Simulation summary

Q: What does GGA-PBEsol give for As substituting for S (site 3 of 3) in a sheet of N2S3Cl2 (1 in 15) (remark: doubtful)?
A: The electron affinity χ is 4.98 eV.

Q: What does HSE06+D3 give for a two-dimensional crystal of RhSbSe4 (C2/m) (3 layers)?
A: The electron affinity χ is 4.85 eV.

Task: estimate the HSE03 result for the (100) surface of Pb2SSe (P4/nmm) (13.0 Å film).
Answer: electron affinity χ 3.39 eV

Task: estimate the AM05 result for the HgSnS2(10-10) surface (P-3m1) (12.6 Å film).
Answer: electron affinity χ 4.89 eV

Task: estimate the sX-LDA result for the (100) surface of CaAl2Te4 (I422) (8.0 Å film).
Answer: electron affinity χ 3.89 eV

Q: What does GGA-PBEsol give for the ordered Mg0.25Cd0.75S0.25Te0.75(11-20) surface (R3m) (6.7 Å film)?
A: The electron affinity χ is 3.79 eV.

Q: What does LDA give for the AlGa2As3(100) surface (C2) (6.0 Å film)?
A: The electron affinity χ is 5.09 eV.

Q: What does HISS give for the ordered Ba0.5Ca0.5CO3(010) surface (P21/m) (10.4 Å film)?
A: The electron affinity χ is 1.44 eV.

Q: What does r2SCAN+D3(BJ) give for a two-dimensional crystal of ScI3 (R-3) (2 layers)?
A: The electron affinity χ is 4.08 eV.

Q: What does HSE06+D3 give for a two-dimensional crystal of ordered InTe0.5Se0.5 (P-3m1) (2 layers)?
A: The electron affinity χ is 4.40 eV.

Task: estimate the HISS result for a sheet of Hf3ZrTiSe10.
Answer: electron affinity χ 5.05 eV

Q: What does HSE06 give for a sheet of Mo2VSe6 (Cm) (2 layers) (remark: doubtful)?
A: The electron affinity χ is 5.13 eV.

Task: estimate the N12 result for the ordered Hg0.25Zn0.75Se(11-20) surface (P3m1) (4.1 Å film).
Answer: electron affinity χ 3.35 eV

Q: What does HSE06 give for the (100) surface of AlB2N2P (I-4m2) (5.9 Å film) (remark: doubtful: the cells may differ in a second way, such as a distortion that only some of them made, so their differences needn't come from the stated change)?
A: The electron affinity χ is 3.55 eV.

Q: What does GGA-PBEsol give for the ordered InP0.75As0.25(11-20) surface (P3m1) (10.5 Å film)?
A: The electron affinity χ is 4.06 eV.

Task: estimate the LDA result for the (010) surface of NaSnF2Cl (P21/m) (9.9 Å film).
Answer: electron affinity χ 2.28 eV

Task: estimate the r2SCAN+D3(BJ) result for an arsenic dopant on a selenium site (site 2 of 3) in a sheet of PdSe6I2 (1 in 24).
Answer: electron affinity χ 4.92 eV

Task: estimate the r²SCAN result for the Al2GeTe(110) surface (I-42d) (6.3 Å film).
Answer: electron affinity χ 4.90 eV

Q: What does HSE06 give for the AgMgRbTe2(100) surface (I-4m2) (9.0 Å film)?
A: The electron affinity χ is 2.54 eV.

Task: estimate the LDA result for the Cd3Se2Te(010) surface (Imm2) (19.8 Å film).
Answer: electron affinity χ 4.90 eV

Task: estimate the GGA-PBEsol result for the (100) surface of Ga4AlPSb4 (Imm2) (8.5 Å film).
Answer: electron affinity χ 4.31 eV

Q: What does r²SCAN give for the SnCs2BrI3(100) surface (Immm) (8.6 Å film)?
A: The electron affinity χ is 3.15 eV.

Q: What does HISS give for a (010) slab of InCuS2 (about 8 Å thick (on the ordered crystal's own axes), with Te for the outermost S)?
A: The electron affinity χ is 3.88 eV.

Task: estimate the HSE06 result for the (010) surface of Mg2HgS3 (Fdd2) (18.2 Å film).
Answer: electron affinity χ 3.93 eV

Q: What does r2SCAN+rVV10 give for the (010) surface of Mg2Zn2S3Te (Cm) (10.0 Å film)?
A: The electron affinity χ is 3.11 eV.

Q: What does HSE06 give for the Cu2O3(110) surface (Fdd2) (11.2 Å film)?
A: The electron affinity χ is 7.31 eV.

Task: estimate the r2SCAN+rVV10 result for the SnPb4Se2Te3(010) surface (Cm) (6.7 Å film).
Answer: electron affinity χ 4.01 eV

Q: What does optPBE-vdW give for the InRbP(010) surface (C2/m) (10.4 Å film)?
A: The electron affinity χ is 2.52 eV.

Task: estimate the r²SCAN result for the SrBa2S3(10-10) surface (P-3m1) (3.8 Å film).
Answer: electron affinity χ 1.67 eV

Task: estimate the GGA-PBEsol result for the Sn2PbK2Se4(010) surface (C2/m) (6.2 Å film).
Answer: electron affinity χ 3.35 eV

Q: What does r²SCAN give for the ordered Hg0.4Zn0.6Se0.6Te0.4(010) surface (Cm) (4.2 Å film)?
A: The electron affinity χ is 3.59 eV.

Q: What does rVV10 give for a two-dimensional crystal of Al2Te5 (C2/m) (1 layer)?
A: The electron affinity χ is 3.83 eV.